Simulation summary

With PET-OMat-S (machine-learned potential), we obtain for In2Ir2Fe2TiZr (space group P-4m2, #115) (remark: without LO-TO splitting) a highest optical phonon frequency at Γ of 257 cm^-1. Calculations on Ag3TeS3F (space group R3m, #160) with SevenNet-l3i5 (machine-learned potential) (remark: without LO-TO splitting) yield a highest optical phonon frequency at Γ of 337 cm^-1. Calculations on Ag2Cu4Pt (space group Imm2) with PET-OMAD-S (machine-learned potential) (remark: without LO-TO splitting) yield a highest optical phonon frequency at Γ of 217 cm^-1. Calculations on C4H7N3Se2 (space group P2_1/c, #14) with rVV10 (remark: without LO-TO splitting) yield a highest optical phonon frequency at Γ of 3300 cm^-1.